Computed values

cubic Li2PdIn (F-43m, No. 216) by DFT (PBEsol) => total EPC strength λ 0.372, electron mean free path λ (300 K) 11.46 nm
cubic Cu2Ag (Fd-3m, No. 227), lattice parameters set to Cu2In values by r2SCAN meta-GGA => total EPC strength λ 0.291, electron mean free path λ (300 K) 16.03 nm
TiTa2Mo (F-43m), on the lattice of TiV2Mo by DFT (PBEsol) => total EPC strength λ 0.922, electron mean free path λ (300 K) 3.736 nm
orthorhombic YAuAl2 (Cmcm, No. 63) by r2SCAN meta-GGA => total EPC strength λ 0.234, electron mean free path λ (300 K) 13.22 nm
orthorhombic Ti3W (Immm, No. 71) by DFT (PBEsol) (remark: doubtful) => total EPC strength λ 1.300, electron mean free path λ (300 K) 1.477 nm
orthorhombic IrPtGeSi (Pmn21, No. 31) by r2SCAN meta-GGA => total EPC strength λ 0.266, electron mean free path λ (300 K) 12.07 nm
CaGaSi (Imma) by DFT (PBEsol) => total EPC strength λ 0.466, electron mean free path λ (300 K) 8.707 nm
orthorhombic Sc3AlC (Cmmm, No. 65) by DFT (PBEsol) (remark: doubtful) => total EPC strength λ 0.220, electron mean free path λ (300 K) 4.502 nm
orthorhombic Hf3NbCN3 (Immm, No. 71), lattice parameters set to Hf3ZrCN3 values by r2SCAN meta-GGA => total EPC strength λ 1.298, electron mean free path λ (300 K) 2.963 nm
trigonal B4N3As (P3m1, No. 156), under biaxial strain of +2.4% in the (0001) plane by DFT (PBEsol) (remark: doubtful) => total EPC strength λ 0.656
ScIr2In (Fm-3m) by r2SCAN meta-GGA => total EPC strength λ 0.049, electron mean free path λ (300 K) 70.41 nm
orthorhombic Cu2Au (Immm, No. 71) by DFT (PBEsol) => total EPC strength λ 0.141, electron mean free path λ (300 K) 34.29 nm
monoclinic ordered Ta0.5Nb0.5W (C2/m, No. 12) by r2SCAN meta-GGA => total EPC strength λ 0.449, electron mean free path λ (300 K) 10.36 nm
orthorhombic Ta2WMoP4 (Amm2, No. 38) by r2SCAN meta-GGA => total EPC strength λ 0.227, electron mean free path λ (300 K) 10.45 nm
infinite-layer CaCuO2, under biaxial strain of +0.8% in the (110) plane by DFT (PBEsol) => total EPC strength λ 0.117, electron mean free path λ (300 K) 30.07 nm
orthorhombic ScTi2N3 (Immm, No. 71) by r2SCAN meta-GGA => total EPC strength λ 0.556, electron mean free path λ (300 K) 4.893 nm
orthorhombic NbNiCu2 (Pmmn, No. 59) by r2SCAN meta-GGA => total EPC strength λ 0.418, electron mean free path λ (300 K) 4.400 nm
cubic CaMg (Pm-3m, No. 221), lattice parameters set to CaZn values by DFT (PBEsol) => total EPC strength λ 0.258, electron mean free path λ (300 K) 10.60 nm
cubic Li2PtAl (F-43m, No. 216) by r2SCAN meta-GGA => total EPC strength λ 0.371, electron mean free path λ (300 K) 12.98 nm
cubic Li2AgSn (Fm-3m, No. 225), lattice parameters set to Rh2AgSn values by DFT (PBEsol) (remark: doubtful: two programs disagree under PBEsol) => total EPC strength λ 0.570
orthorhombic Ag2Au (Cmcm, No. 63), lattice parameters set to Ag2In values by DFT (PBEsol) => total EPC strength λ 0.237, electron mean free path λ (300 K) 22.81 nm
CaLa2CuAl3Ge2 (Amm2) by r2SCAN meta-GGA => total EPC strength λ 0.867, electron mean free path λ (300 K) 2.811 nm
orthorhombic Zr4N3 (Cmmm, No. 65) by r2SCAN meta-GGA => total EPC strength λ 0.521, electron mean free path λ (300 K) 5.154 nm
cubic ordered NiGa0.5Al0.5 (Fm-3m, No. 225) by r2SCAN meta-GGA => total EPC strength λ 0.357, electron mean free path λ (300 K) 13.84 nm